Computed values

LDA run on monoclinic Ba₂Y₂O₅ (#12) finished: theoretical direct gap Eg,dir = 3.004 eV
PBEsol run on (010)-oriented TiNiSi-type MnNiGe surface, film 3.6 angstroms in thickness finished: magnetic moment = 1.3 μB per atom
PBEsol run on orthorhombic MgZn₃Se₂Te₂ (#25) finished: mean atomic volume = 26 A^3/atom
OFR2 run on orthorhombic NbTi₃O₈ (#25) finished: N(E) within ~0.4 eV of EF = 0.488 states/eV per atom
BEEF-vdW run on triclinic MgAu₈Al₂ (#2), neutral Mg on the Al site, 33-atom supercell, referenced to the pure elements (remark: doubtful: it includes the strain energy of another functional's geometry) finished: ΔEf = 0.0 eV
r²SCAN+rVV10 run on tetragonal Rb₃PtO₄ (#139) finished: N(E) within ~0.4 eV of EF = 0.940 states/eV per atom
r²SCAN+D3(BJ)+SOC run on hexagonal Hf₄SbAs₂P (#187), Ga dopant on a Sb site, 1 in every 4 substituted finished: N(E) within ~0.4 eV of EF = 0.336 states/eV per atom
r2SCAN run on (101̄0)-oriented hexagonal Zr₆AlAs₂ surface (#189), film 12.7 angstroms in thickness finished: mean nearest-neighbour (NN) spacing = 2.775 Å, film thickness (nucleus to nucleus) = 11.01 Å, shortest interatomic distance d_min = 2.713 Å
optB86b-vdW run on In5Ga3Te3Se5 (P1), neutral Te vacancy (site 3 of 3), 32-atom cell, from the pure elements (remark: doubtful: it includes the strain energy of another functional's geometry) finished: ΔEf = 1.7 eV
r²SCAN+rVV10 run on (110)-oriented tetragonal RbCl₂F surface (#123), film 16.8 angstroms in thickness finished: ionization potential (IP) = 6.4 eV
PBEsol run on NbVIr6 (P-6m2) finished: polycrystalline longitudinal sound velocity = 5.720 km/s, aggregate shear-wave velocity VS = 3.287 km/s, ΘD (elastic) = 449.5 K
PBEsol run on Fe3Pt (P63/mmc), (0001) surface, 10.6 Å film finished: magnetic moment = 2.1 μB per atom
PBEsol run on tetragonal W₂Cr (#139) finished: N(E) within ~0.2 eV of EF = 0.564 states/eV per atom, average band velocity magnitude at EF = 5.863 10⁵ m/s
PBEsol run on rocksalt zirconium mononitride (#225), Cr dopant on a Zr site, 6.25% Cr-doped (remark: doubtful) finished: net spin magnetic moment per cell = 2.525 μ_B
PBEsol run on (100)-oriented tetragonal YFeIrSi₂ surface (#119), film 8.0 angstroms in thickness finished: magnetic moment = 0.1 μB per atom
WC run on cubic Ti₆Ru₇Al₁₆ (#225), neutral vacant Ru site (site 1 of 2), 29-atom supercell finished: N(E) within ~0.4 eV of EF = 0.736 states/eV per atom
rVV10 run on tetragonal Rh₂Ni₂AsP (#99), Pt dopant on a Rh site (next to 1 P), 1 in every 8 substituted finished: N(E) within ~0.4 eV of EF = 0.343 states/eV per atom
PBEsol run on tetragonal Fe₃Pt₂Ni (#123) finished: N(E) within ~0.2 eV of EF = 0.696 states/eV per atom, spin polarization near EF = -45.45 %, Hill-averaged shear modulus GH = 110.6 GPa, Young's modulus E in the Hill approximation = 285.1 GPa, elastic modulus C11 = 437.4 GPa, elastic modulus C12 = 84.70 GPa
HSEsol run on (001)-oriented triclinic Mo₂RuTe₄ surface (#2), film 14.1 angstroms in thickness finished: CBM depth below vacuum = 4.6 eV
HSE06 run on (110)-oriented tetragonal TiIr₂In surface (#123), film 4.2 angstroms in thickness finished: N(E) within ~0.2 eV of EF = 0.538 states/eV per atom
MACE-MPA-0 (machine-learned potential) run on monoclinic ordered Fe₅Sn₀.₅Si₀.₅ (#12) finished: ΔEf = 0.0 eV per atom
LDA run on monoclinic Ag₂Cu₃Al (#10) finished: N(E) within ~0.2 eV of EF = 0.280 states/eV per atom
HISS+SOC run on (010)-oriented monoclinic Ba₂HgO₂Br₂ surface (#12), film 10.6 angstroms in thickness finished: theoretical band-gap energy = 4.8 eV
r2SCAN run on (001)-oriented orthorhombic Cs₂PdH₂ surface (#58), film 13.6 angstroms in thickness finished: ionization potential (IP) = 2.9 eV
HISS run on Fe7Co5Ni2 (P4/mmm), Al substituting for Co (site 2 of 3), 20% Al finished: N(E) within ~0.4 eV of EF = 0.192 states/eV per atom, spin polarization near EF = 12.39 %, net spin magnetic moment per cell = 30.82 μ_B, maximum local spin moment = 3.442 μ_B
r2SCAN run on monoclinic Ca₅In₂ (#15) finished: N(E) within ~0.4 eV of EF = 0.568 states/eV per atom
WC run on Ca3Mg3In2Ga, (10-10) film, about 14 Å thick (on the ordered crystal's own axes), with Sr for the outermost Ca finished: theoretical band-gap energy = 0.0 eV
r²SCAN+D3(BJ) run on triclinic BiIn₃Sb₂Te₉ (#1), neutral Bi on the In site (site 1 of 3), 30-atom supercell finished: mean outward relaxation of the nearest neighbours around the defect = 0.110 Å, maximum host-atom displacement Δr_max = 0.147 Å
PBEsol run on (001)-oriented orthorhombic Ni₄ZnO₅ surface (#71), film 14.6 angstroms in thickness (remark: not the ground state; doubtful: the cells may be in different spin or electronic states, so their differences needn't come from the stated change) finished: magnetic moment = 0.5 μB per atom
rSCAN run on antifluorite lithium sulphide (#225), neutral H interstitial, 48-atom supercell finished: net spin magnetic moment per cell = 1 μ_B, maximum local spin moment = 0.306 μ_B
HSE06 run on Ni2GaS3 (Cc), (010) surface, 16.2 Å film (remark: doubtful: it includes the strain energy of another functional's geometry) finished: E_surf = 0.4 J/m²
HSE06 run on (110)-oriented tetragonal Ba₄MgIn surface (#123), film 9.0 angstroms in thickness finished: WF = 2.6 eV